HISS gives interstitial Zn near the interface in model 2 of a-SiO2 on a-InGaZnO4 (0.7 Å into the amorphous SiO2 from interface 1, bonded to 4 O at charge +2, bonded to 4 O at charge 0) (remark: one site in one model; a metastable level in HSE06; includes a wider rearrangement of the stack; the same calculation in HSE06 missed its lab check) a thermodynamic charge-state transition energy (+1/0) measured from the valence band top of amorphous InGaZnO4 of 2.66 eV.